Calculated properties

crystal, symmetry, case, functional, remark, result
PtAl₂ (platinum dialuminide), Fm3̄m, "In_{Al} defect, chemical potentials bounded by the elemental phases or spontaneous vacancy formation, competing compounds not considered", r2SCAN meta-GGA, not checked against measurements, dissolution energy of In from bulk In (Pt-rich) -0.55 eV; dissolution energy of In from bulk In (Al-rich) 0.90 eV
4H-silicon carbide, -, "Ruᵢ defect, 4H polytype, charge -1, spin 1/2, about C1 symmetry, nucleus: C with 4 Si at 1.85 to 1.89 Å, 4.7 Å from the atom with the most spin", DD-PBE0 on HSE06 geometries, -, "¹³C Fermi contact term a 22.5 MHz; dipolar part of the ¹³C hyperfine interaction, (A∥ − A_iso)/2 2.07 MHz; atomic spin population (Voronoi partitioning) 0.021 electrons"
2H-molybdenum diselenide, -, Er_{Mo} defect, G₀W₀@r²SCAN + r²SCAN+rVV10 relaxation energies, a charge may not be stable; not converged with the cell's size; not checked against measurements; 4f levels left out, (−3/−2) triple acceptor level above the valence band 1.30 eV
zinc-blende InP, F-43m, "Si on In's site next to interstitial H, charge +1, spin 1/2, about C3v symmetry, nucleus: Si with 1 H at 1.75 Å and 3 P at 2.27 Å, part of the defect, 3.33 Å from the atom with the most spin", r²SCAN on HSE06 geometries, this charge is never the stable one, atomic spin population (Voronoi partitioning) 0.248 electrons
borophosphosilicate glass with a 3:2:14 molar ratio of boron to phosphorus to silicon (model composition Si₂₈B₆P₄O₇₅), -, "reaction Si-O + H2S → Si-SH + H-O of one molecule with one Si-O bond, one typical bond, r = 1.61 Å, θ(Si–O–Si) = 150°, nearest neighbors of attacked Si: 4 O, of leaving O: 2 Si", r²SCAN on r²SCAN+rVV10 geometries, not checked against measurements; the glass is a bond-switching model, E(pre-reaction complex) − E(empty glass) − E(free molecule) -0.02 eV
bare Ni(111), -, "ordered monolayer of the thiol C18H38S (R-SH → RS* + ½ H2, R = octadecyl), 5.5 molecules per nm², 2 per cell", optB88-vdW on rev-vdW-DF2 geometries, not checked against measurements; uncertain by about 0.2 μB, coating-induced spin moment change of the ferromagnetic slab -0.3 μB per molecule
tetragonal rutile tin dioxide, -, "Ni_{Sn} defect, +1 charge state, S = 1/2, near-C2v symmetry", r²SCAN on HSE06 geometries, -, integrated spin density summed over all Ni sites -0.01 electrons; integrated spin density summed over all O sites 1.04 electrons; integrated spin density summed over all Sn sites -0.03 electrons
F-covered Si(100)-p(2×1) with all dimers doubly occupied (one F per dimer Si), -, "surface Si atom (bonded to F and 2 Si, and to O of the adsorbate; 1.4 Å below the adsorbate-free surface's top heavy atom) beside reacted hexafluoroacetylacetone (enol) (inserted into a surface Si-Si bond), adsorbed at an areal density of 0.85/nm²", HSE06 ΔSCF on r²SCAN+rVV10 geometries, "its lab check passed, but had no case like this; other products may be lower", "E_B(Si 2p3/2) (adsorbate-free surface E_vac = 0, calibrated to one experimental line) 107.79 eV; Si 2p3/2 core-level shift with respect to the substrate line 2.07 eV"
W2C, P-31m, "dissolved Mn, rich limits set by the pure elements or spontaneous vacancies, ignoring other compounds", optB86b-vdW on r²SCAN geometries, not checked against measurements; this route is in doubt, "activation energy for interstitial diffusion at equilibrium under W-rich conditions, referenced to the most stable site 4.55 eV; activation energy for interstitial diffusion at equilibrium under C-rich conditions, referenced to the most stable site 4.63 eV"
Ga dangling bond with three N back-bonds plus an added H atom near the interface between Si₃N₄ and GaN(11̄00), -, "depth in GaN = 0.6 Å, relative to interface 1", HISS, one site in one model; a lower structure may be missing; not checked against measurements, "energy gain on capture of a free H atom (positive if bound) without change of the charge state 0 3.15 eV; H removal energy referenced to the free atom at E_F = (E_c + E_v)/2 of GaN (positive if bound) 1.70 eV; energy gain on capture of a neutral H atom from vacuum (Fermi level at the GaN conduction-band minimum, positive if exothermic) 3.15 eV"
"In-Ga-Zn oxide (amorphous, 3:2:1 metal atomic ratio)", -, "Ga atom (bonded to 4 O; 3.70 Å from the defect) at interstitial H (charge -1; as H on metal; nearest metals Zn at 1.7 Å, In at 1.8 Å, In at 2.6 Å, In at 3.3 Å and Ga at 3.7 Å)", r2SCAN meta-GGA, such values missed their lab check; a learned potential made the glass; usually not the lowest form at this charge, ⁷¹Ga NMR quadrupolar coupling parameter C_Q 21.7 MHz; EFG asymmetry parameter η 0.38
HfZrO₄ (HZO), Pc, "Sr_{Hf}-F_{O} complex, polar orthorhombic phase, Hf and Zr in alternate (001) planes, charge 0, spin 1/2, on the O site with 2 Hf and 1 Zr at a mean 2.11 Å, about C1 symmetry, nucleus: F with 1 Zr at 2.15 Å, 1 Hf at 2.17 Å, 1 Sr at 2.25 Å and 1 O at 2.35 Å, part of the defect, 5.23 Å from the atom with the most spin", PBEsol on HSE06 geometries, this charge is never the stable one; the defect's images may have set the spin's place; in a test radical the isotropic part was over 25% off the all-electron value, a_iso(¹⁹F) -0.13 MHz; anisotropic hf coupling A_aniso of ¹⁹F (A∥ = A_iso + 2A_aniso) 2.18 MHz